At the r²SCAN level, AlBaO6Os in P312 shows an avg. Bader charge (Ba) of 1.72 e, an avg. Bader charge (Al) of 2.59 e, an avg. Bader charge (Os) of 2.76 e and an avg. Bader charge (O) of -1.18 e.

At the r²SCAN level, Ga13Mg2 in R-3m shows a real permittivity ε′ at 633 nm of -17 and an imaginary part of the dielectric constant at a wavelength of 633 nm of 45.

At the r²SCAN level, Ge3V5 in I4/mcm shows a shear modulus G of 113 GPa, an elastic modulus of 269 GPa, a Poisson's ratio of 0.19, a D_calc of 7.09 g/cm^3, a bulk modulus (K) of 143 GPa and an A^U of 0.13.

According to r2SCAN+rVV10, C15H15NO4 in P-1 has a closest H–O contact distance of 0.99 Å, a closest C–H contact distance of 1.08 Å, a closest C–O contact distance of 1.23 Å and a closest C–N contact distance of 1.33 Å.

According to GW (G0W0 from r2SCAN), AsFO4Zr in C2/m has a computed E_g of 7.56 eV.

At the r2SCAN+rVV10 shifted to the HSE06 gap level, AsCl3Sr2Yb in P4/mmm shows an ordinary-ray index of refraction at a wavelength of 589 nm of 2.49 and a refractive index n_c at 589 nm of 3.19.

According to r²SCAN, 119Sn Mössbauer spectroscopy of FeGa2O6Sn in P1 has a Sn IS vs. CaSnO3 or SnO2 of 0.29 mm/s, a ΔE_Q(Sn) of -0.36 mm/s, a principal component of the electric field gradient at the tin site of 4.29 ×10²¹ V/m² and a η_Q(Sn) of 0.24.

At the r2SCAN+rVV10 level, Ba2MgSnS5 in Cmc21 shows a formation energy of -1.63 eV per atom.

According to r²SCAN, β-B4Gd2O9 has a pressure derivative of the band gap of 50.4 meV/GPa, a computed band gap volume deformation potential of -7.76 eV, a computed volume deformation potential of the minimum direct band gap of -7.81 eV, a slope of ln(magnetic moment) vs. ln(volume) of 0.01 and a bulk modulus (K) of 154 GPa.

According to r2SCAN+rVV10, PSSb2Y4 in P2/m has a principal component of the electric field gradient at the phosphorus site of -0.86 ×10²¹ V/m², a η_Q(P) of 0.69, a principal component of the electric field gradient at the sulfur site of -1.42 ×10²¹ V/m², a η_Q(S) of 0.58, a S quadrupolar coupling constant C_Q (absolute value) of 2.39 MHz and a highest-frequency S NQR line of 1.26 MHz.

According to r²SCAN, B6EuFe2 in Immm has an avg. Bader charge (Eu) of 1.37 e, an avg. Bader charge (Fe) of 0.55 e and an avg. Bader charge (B) of -0.41 e.

At the r2SCAN+rVV10 level, BaCe3S6 in P2_1/m shows a saturation magnetization of 0.088 T and a spin polarization at the Fermi level of 100 %.